Calculated properties

- LiNi2Be8B [R3m]: r2SCAN meta-GGA shear modulus G 153 GPa, Young modulus 338 GPa
- Ni4MnLu [F-43m]: r2SCAN meta-GGA atomic volume 13.3 A^3/atom
- AuCdRbS2 [Pcca]: r2SCAN+rVV10 computed VBM–CBM gap 2.35 eV; vs experiment: AuCdRbS2 (orthorhombic): band gap = 2.81 eV
- VLiF3 [Fdd2]: r2SCAN+rVV10 ΔEf -3.05 eV/atom